DFT results

We ran transition-state theory on rev-vdW-DF2//r2SCAN+rVV10 on the reaction O-Zr(NMe2)3* → O-Zr(NMe2)(NMeCH2)* + HNMe2 (hydrogen transfer between ligands; following O-H* + Zr(NMe2)4 → O-Zr(NMe2)3* + HNMe2; the grafted Zr is bonded to one O and one OH of the surface) on alpha-cristobalite SiO2 (101) surface, single silanol coverage 4.9 /nm² (1.63 nm² slab cell) (remark: not checked against measurements; a lower path may exist) and found that its log10 of k in 1/s for the activated step at a temperature of 100 °C is -3.6, its log10 of k in 1/s for the activated step at a temperature of 200 °C is -0.3, its log10 of k in 1/s for the activated step at a temperature of 300 °C is 1.9 and its log10 of k in 1/s for the activated step at a temperature of 400 °C is 3.5.
When the etch step (*Ge)(*Si)(*SiCl)SiCl → the surface without it + SiCl2(g) (SiCl2 leaving, with its neighbour's Cl; Ge in place of one of the site's Si neighbours) on Si(100)-(2×1):Cl with one Cl on each dimer atom (lateral cell area of 1.18 nm²) is calculated with transition-state theory on r2SCAN+rVV10 (remark: this method missed its lab check on barriers; for the first to leave a perfect terrace; the products lie above the transition state), the log10 of the rate constant of the barrier-crossing step at 25 °C, with k in s⁻¹ is -67.4, the log10 of the rate constant of the barrier-crossing step at 250 °C, with k in s⁻¹ is -32.1 and the log10 of the rate constant of the barrier-crossing step at 600 °C, with k in s⁻¹ is -13.2.